First-principles data

calcium arsenate fluoride (Ca5(AsO4)3F) (P-1) was studied in r2SCAN, where its r2SCAN band gap without spin-orbit coupling equals 5.06 eV.